Calculated properties

r²SCAN+rVV10 with HSE06 band edges gives a Bi interstitial (Bi_i) in smirnite (Bi2O2(TeO3)) (remark: further charges may be stable) a charge-state transition level (3+/+) referenced to the VBM of 1.81 eV and a charge-state transition level (3+/+) under the CBM of 1.33 eV.
HSE06 gives Ti on Li's site in Li3TlTiS4 in P-43m a charge-state transition level (0/-) referenced to the VBM of 3.56 eV and a charge-state transition level (0/-) under the CBM of 0.05 eV.
r²SCAN gives Se on P's site next to a vacancy of In in zinc-blende InP in F-43m (remark: Se_P–v_In can rearrange into a lower defect) a charge-state transition level (0/-) referenced to the VBM of 0.22 eV and a charge-state transition level (-/2-) referenced to the VBM of 0.47 eV.
r²SCAN with HSE06 band edges gives Ge on Er's site in Er2Ge2O7 in P41212 (remark: further charges may be stable; 4f levels left out) a charge-state transition level (+/-) referenced to the VBM of 3.43 eV and a charge-state transition level (+/-) under the CBM of 2.34 eV.
r²SCAN predicts that La replacing Ca paired with La replacing Ca (La_Ca–La_Ca) in CaF2 in Fm-3m (remark: the host may rearrange around La_Ca–La_Ca(-1); the host may rearrange around La_Ca–La_Ca(-2)) has a charge-state transition level (-/2-) referenced to the VBM of 8.28 eV.
r²SCAN with HSE06 band edges predicts that N replacing O (N_O) in BiMg2O2(PO4) in Pnma (site 4c at 0.26 0.25 0.31) has a charge-state transition level (+/0) referenced to the VBM of 1.03 eV, a charge-state transition level (+/0) under the CBM of 4.05 eV, a charge-state transition level (0/-) referenced to the VBM of 2.31 eV and a charge-state transition level (0/-) under the CBM of 2.77 eV.
HSE06 predicts that F replacing O (F_O) in ordered Mg0.25Zn0.75O in Pmn21 (site 2a at 0 0.83 0.12) has a charge-state transition level (+/0) referenced to the VBM of 3.15 eV and a charge-state transition level (+/0) under the CBM of 0.06 eV.
DD-RSH-CAM predicts that a S vacancy (V_S) in Ag2AlBS4 in I-4 (remark: further charges may be stable) has a charge-state transition level (2+/0) referenced to the VBM of 1.27 eV, a charge-state transition level (2+/0) under the CBM of 2.44 eV, a charge-state transition level (0/-) referenced to the VBM of 2.96 eV and a charge-state transition level (0/-) under the CBM of 0.74 eV.
r²SCAN with HSE06 band edges predicts that a Se-on-Ga antisite defect (Se_Ga) in Ga2GeSe in I-42d has a charge-state transition level (+/0) referenced to the VBM of 0.18 eV, a charge-state transition level (+/0) under the CBM of 1.02 eV, a charge-state transition level (0/-) referenced to the VBM of 0.52 eV and a charge-state transition level (0/-) under the CBM of 0.67 eV.
HSE06 predicts that Ti replacing Al (Ti_Al) in Al2(CN2)3 in R-3c has a charge-state transition level (+/0) referenced to the VBM of 1.86 eV, a charge-state transition level (+/0) under the CBM of 2.32 eV, a charge-state transition level (0/-) referenced to the VBM of 3.88 eV and a charge-state transition level (0/-) under the CBM of 0.29 eV.
r²SCAN with HSE06 band edges gives a N-on-Si antisite defect (N_Si) in Ho2Si4CN6 in P21/c (site 4e at 0.5 0.52 0.25) (remark: further charges may be stable; 4f levels left out) a charge-state transition level (+/0) referenced to the VBM of 2.25 eV, a charge-state transition level (+/0) under the CBM of 2.17 eV, a charge-state transition level (0/-) referenced to the VBM of 2.47 eV and a charge-state transition level (0/-) under the CBM of 1.95 eV.
HSE06 gives Ga on Cd's site in AgCd2GaSe4 in I-42m a charge-state transition level (+/0) referenced to the VBM of 1.43 eV and a charge-state transition level (+/0) under the CBM of 0.01 eV.